According to PW6B95-D3(BJ)//ωB97X-D3(BJ), the gas-phase ligand exchange Ir(hfac)(CO)2 + SiH3N(CH3)2 → Ir(N(CH3)2)(CO)2 + SiH3OC(CF3)(CHC(CF3)(O)) (hfac: hexafluoroacetylacetonate) (remark: not checked against measurements; the saddle lies below the separated products; a far lower saddle may exist) has a H(TS) − H(separated reactants) at 298 K on the singlet (S = 0) surface of 38.7 kJ/mol.

At the ωB97M-V//ωB97X-D3(BJ) level, the gas-phase abstraction Rh(Me-amd)(CO)2 + NH2 → Rh(CH3NC(CH3)NCH2)(CO)2 + NH3 (Me-amd: N,N'-dimethylacetamidinate) (remark: this method missed its lab check on activation energies) shows a H(TS) − H(separated reactants) at 298 K on the doublet (S = 1/2) surface of -13.4 kJ/mol.

At the ωB97M-V//ωB97X-D3(BJ) level, the gas-phase reaction of MeCpPtMe3 with SiCl4 to give MeCpPtMe2Cl and SiCl3CH3 (remark: not checked against measurements; part of the path wasn't followed, so the barrier may be higher) shows a H(TS) − H(separated reactants) at 298 K on the singlet (S = 0) surface of 165.6 kJ/mol.

According to ωB97M-V//ωB97X-D3(BJ), the gas-phase reaction Cu(acac) + SiH2Cl2 → CuH(SiHCl2)(acac) (acac: acetylacetonate) (remark: this method missed its lab check on activation energies; a lower saddle may exist) has an enthalpic barrier at 298 K from infinitely separated reactants along the triplet reaction path of 224.6 kJ/mol.

At the ωB97M-V//ωB97X-D3(BJ) level, the gas-phase insertion Nb(CH3)3Cl2 + SiF2 → Nb(SiF2CH3)(CH3)2Cl2 (remark: this method missed its lab check on activation energies) shows a H(TS) − H(separated reactants) at 298 K on the singlet (S = 0) surface of -6.4 kJ/mol.

According to PBE0-D3(BJ)//ωB97X-D3(BJ), the gas-phase abstraction MoH2(EtCp)2 + H → MoH2(cyclo[C(CHCH3)CHCHCHCH])(EtCp) + H2 (remark: the same calculation in ωB97M-V missed its lab check on activation energies) has a H(TS) − H(separated reactants) at 298 K on the doublet (S = 1/2) surface of 10.9 kJ/mol.

At the CCSD(T)//ωB97X-D3(BJ) level, InCl3 + HBr → InBrCl2 + HCl (gas-phase protonolysis) (remark: the same calculation in ωB97M-V missed its lab check on activation energies; the saddle lies below the separated products; its basis overbinds saddles with such heavy atoms, so the barrier is probably too low) shows a H(TS) − H(separated reactants) at 298 K on the singlet (S = 0) surface of -20.4 kJ/mol.

According to ωB97M(2)//ωB97M-V, the gas-phase reaction Mo(thd)3 + NH3 → Mo(NH2)(thd)2 + Hthd (thd: 2,2,6,6-tetramethyl-3,5-heptanedionato) (remark: not checked against measurements; a lower saddle may have been missed; the barrier from the reactants' complex may be much higher) has a HTS − ΣH(separated reactants) at 298 K, one step of 187.2 kJ/mol.

According to ωB97M-V//ωB97X-D3(BJ), GeH3F + HF → GeH2F2 + H2 (gas-phase protonolysis) (remark: this method missed its lab check on activation energies) has a H(TS) − H(separated reactants) at 298 K on the singlet (S = 0) surface of 123.6 kJ/mol.

At the ωB97M-V//ωB97X-D3(BJ) level, the oxidative addition reaction Pt(CH3)2 + H2S → PtH(CH3)2(SH) in the gas phase (remark: this method missed its lab check on activation energies) shows a H(TS) − H(separated reactants) at 298 K on the singlet (S = 0) surface of -36.3 kJ/mol.

At the PBE0-D3(BJ)//ωB97X-D3(BJ) level, the gas-phase protolysis Ta(CH3O)2(OH)3 + H2O → Ta(CH3O)(OH)4 + CH3OH (remark: the same calculation in ωB97M-V missed its lab check on activation energies; the saddle lies below the separated products) shows a H(TS) − H(separated reactants) at 298 K on the singlet (S = 0) surface of -8.4 kJ/mol.